niobium monoselenide [P-6m2] | DFT (PBEsol) | resistivity ρ at 300 K: 20.9 micro-ohm cm
ScLaGeH [I4/mmm] | DFT (PBEsol) | resistivity ρ at 300 K: 46.8 micro-ohm cm
D022 InPd3 | r2SCAN meta-GGA | resistivity ρ at 300 K: 4.5 micro-ohm cm
Al4Ni3Li [P4/mmm] | r2SCAN meta-GGA | resistivity ρ at 300 K: 10.2 micro-ohm cm
LiOsBe3Si [R3m] | r2SCAN meta-GGA | resistivity ρ at 300 K: 35.9 micro-ohm cm
ZrTeS [P-3m1] | DFT (PBEsol) | resistivity ρ at 300 K: 73.2 micro-ohm cm
SrGa2Al2 [I4/mmm] | DFT (PBEsol) | resistivity ρ at 300 K: 21.7 micro-ohm cm
Zr2N [P42/mnm] | r2SCAN meta-GGA | resistivity ρ at 300 K: 27.5 micro-ohm cm
Hf2CS MAX phase | DFT (PBEsol) | resistivity ρ at 300 K: 12.2 micro-ohm cm
Sc2N [R-3m] | r2SCAN meta-GGA | resistivity ρ at 300 K: 32.3 micro-ohm cm
Ti3ZnB4 [P-6m2] | DFT (PBEsol) | resistivity ρ at 300 K: 26.0 micro-ohm cm
Li2IrGa [F-43m] | DFT (PBEsol) | resistivity ρ at 300 K: 6.8 micro-ohm cm
AgTh2 [I4/mcm] | r2SCAN meta-GGA | resistivity ρ at 300 K: 56.9 micro-ohm cm
PtTeSe [P3m1] | DFT (PBEsol) | resistivity ρ at 300 K: 22.4 micro-ohm cm
AlScGe [Cmcm] | r2SCAN meta-GGA | resistivity ρ at 300 K: 20.6 micro-ohm cm
Ti2TaRu [Fm-3m] | DFT (PBEsol) | resistivity ρ at 300 K: 22.3 micro-ohm cm